| formula | case | method | ¹⁷O principal hyperfine coupling constant (smallest in magnitude) [MHz] | oxygen-17 hyperfine interaction tensor eigenvalue with the middle absolute value [MHz] | principal component of A(¹⁷O) with the largest absolute value [MHz] | core-polarization contribution to the ¹⁷O isotropic hyperfine coupling constant [MHz] |
|---|---|---|---|---|---|---|
| baddeleyite (ZrO2) | (Si(Zr)–O(i)) defect complex, charge +1, spin 1/2, about C1 symmetry, nucleus: O with 3 Zr at 2.05 to 2.12 Å, 2.54 Å from the atom with the most spin | HSE | 1.04 | 1.57 | -8.19 | 2.25 |
| m-HfO2 | (Si(Hf)–N(i)) defect complex, charge +2, spin 1/2, about C1 symmetry, nucleus: O with 1 N at 1.30 Å and 2 Hf at 2.18 to 2.41 Å, 1.3 Å from the atom with the most spin | HSE | 13.8 | 16.8 | -96.9 | 29.0 |